First-principles data

r²SCAN gives Hf2 In3 (space group Fdd2, no. 43) an unscreened free-carrier plasma energy ħω_p of 3.22 eV, a minimum unscreened plasma energy over polarizations of 2.76 eV, an energy of the lowest plasmon mode of 13.26 eV, a solar absorptivity of the opaque material of 44 %, a T_lum (film thickness 10 nm) of 21 % and a hyperbolic bandwidth of 0.00 eV. r²SCAN predicts that Co2 Mo1 Nb2 Ta1 (space group Fmm2, no. 42) has an unscreened free-carrier plasma energy ħω_p of 3.16 eV, a minimum unscreened plasma energy over polarizations of 3.00 eV, an energy of the lowest plasmon mode of 20.68 eV, a −Re(ε)/Im(ε) at a wavelength of 633 nm of 0.08, a solar absorptivity of the opaque material of 36 % and a T_lum (film thickness 10 nm) of 14 %. r²SCAN gives TbAuSn (space group P63mc) an unscreened free-carrier plasma energy ħω_p of 1.60 eV, a minimum unscreened plasma energy over polarizations of 1.07 eV, an energy of the lowest plasmon mode of 13.38 eV, a solar absorptivity of the opaque material of 49 %, a T_lum (film thickness 10 nm) of 14 % and a hyperbolic bandwidth of 0.00 eV. r²SCAN gives L12 Pt3Pb (space group Pm-3m, no. 221) an unscreened free-carrier plasma energy ħω_p of 2.15 eV, an energy of the lowest plasmon mode of 21.84 eV, a solar absorptivity of the opaque material of 42 %, a T_lum (film thickness 10 nm) of 7 % and an absorptive part ε2 of the interband dielectric function averaged from 800 to 2500 nm of 21. r²SCAN gives Fe1 Pd1 Pt1 Rh1 (space group I-4m2, no. 119) an unscreened free-carrier plasma energy ħω_p of 4.82 eV, a minimum unscreened plasma energy over polarizations of 4.75 eV, a −Re(ε)/Im(ε) at a wavelength of 633 nm of 0.30, a solar absorptivity of the opaque material of 33 %, a T_lum (film thickness 10 nm) of 13 % and a hyperbolic bandwidth of 0.00 eV. r²SCAN gives AgZn6Al3 (space group P-3m1) an unscreened free-carrier plasma energy ħω_p of 8.35 eV, a minimum unscreened plasma energy over polarizations of 7.53 eV, an energy of the lowest plasmon mode of 13.02 eV, a −Re(ε)/Im(ε) at a wavelength of 633 nm of 1.4, a solar absorptivity of the opaque material of 16 % and a T_lum (film thickness 10 nm) of 11 %. r²SCAN predicts that Al3 Fe2 Si3 (space group P21/c, no. 14) has an unscreened free-carrier plasma energy ħω_p of 1.96 eV, a minimum unscreened plasma energy over polarizations of 1.12 eV, a solar absorptivity of the opaque material of 53 %, a T_lum (film thickness 10 nm) of 21 % and an absorptive part ε2 of the interband dielectric function averaged from 800 to 2500 nm of 15. r²SCAN gives SrRuZnP (space group P4/nmm) an unscreened free-carrier plasma energy ħω_p of 4.31 eV, a minimum unscreened plasma energy over polarizations of 1.55 eV, an energy of the lowest plasmon mode of 4.71 eV, a photon-energy span of the clear window above the plasmon of 0.00 eV, a −Re(ε)/Im(ε) at a wavelength of 633 nm of 0.23 and a solar absorptivity of the opaque material of 45 %. r²SCAN predicts that Ag9 Ba1 Pd3 (space group C2/m, no. 12) has an unscreened free-carrier plasma energy ħω_p of 4.77 eV, a minimum unscreened plasma energy over polarizations of 4.63 eV, a −Re(ε)/Im(ε) at a wavelength of 633 nm of 0.67, a solar absorptivity of the opaque material of 34 %, a T_lum (film thickness 10 nm) of 39 % and a hyperbolic bandwidth of 0.00 eV. r²SCAN predicts that Ti6IrZn (space group Pm-3) has an unscreened free-carrier plasma energy ħω_p of 2.69 eV, an energy of the lowest plasmon mode of 16.17 eV, a −Re(ε)/Im(ε) at a wavelength of 633 nm of 0.28, a solar absorptivity of the opaque material of 38 %, a T_lum (film thickness 10 nm) of 23 % and an absorptive part ε2 of the interband dielectric function averaged from 800 to 2500 nm of 53. r²SCAN predicts that Au6 Ca1 Mg1 (space group P4/mmm, no. 123) has an unscreened free-carrier plasma energy ħω_p of 7.21 eV, a minimum unscreened plasma energy over polarizations of 7.13 eV, a −Re(ε)/Im(ε) at a wavelength of 633 nm of 2.1, a solar absorptivity of the opaque material of 21 %, a T_lum (film thickness 10 nm) of 44 % and a hyperbolic bandwidth of 0.00 eV. r²SCAN+rVV10 predicts that As1 Sn5 Te4 (space group I4/mmm, no. 139) has an unscreened free-carrier plasma energy ħω_p of 3.61 eV, a minimum unscreened plasma energy over polarizations of 2.69 eV, an energy of the lowest plasmon mode of 15.01 eV, a −Re(ε)/Im(ε) at a wavelength of 633 nm of 0.59, a solar absorptivity of the opaque material of 32 % and a T_lum (film thickness 10 nm) of 12 %. r²SCAN predicts that B2 C1 Ca1 Pt2 (space group I4/mmm, no. 139) has an unscreened free-carrier plasma energy ħω_p of 3.61 eV, an energy of the lowest plasmon mode of 14.72 eV, a solar absorptivity of the opaque material of 50 %, a T_lum (film thickness 10 nm) of 27 %, a hyperbolic bandwidth of 0.00 eV and an absorptive part ε2 of the interband dielectric function averaged from 800 to 2500 nm of 20. r²SCAN gives La6GaAl2 (space group Immm) an unscreened free-carrier plasma energy ħω_p of 1.64 eV, a minimum unscreened plasma energy over polarizations of 1.44 eV, an energy of the lowest plasmon mode of 11.63 eV, a −Re(ε)/Im(ε) at a wavelength of 633 nm of 0.32, a solar absorptivity of the opaque material of 37 % and a T_lum (film thickness 10 nm) of 23 %. r²SCAN+rVV10 predicts that Ag1 Se2 Te1 (space group Pmn21, no. 31) has an unscreened free-carrier plasma energy ħω_p of 2.70 eV, a minimum unscreened plasma energy over polarizations of 0.96 eV, an energy of the lowest plasmon mode of 17.28 eV, a solar absorptivity of the opaque material of 60 %, a T_lum (film thickness 10 nm) of 46 % and a hyperbolic bandwidth of 1.29 eV. r²SCAN predicts that Ca1 Y2 Zn9 (space group R-3m, no. 166) has an unscreened free-carrier plasma energy ħω_p of 4.90 eV, a minimum unscreened plasma energy over polarizations of 4.49 eV, an energy of the lowest plasmon mode of 12.95 eV, a −Re(ε)/Im(ε) at a wavelength of 633 nm of 0.97, a solar absorptivity of the opaque material of 33 % and a T_lum (film thickness 10 nm) of 40 %.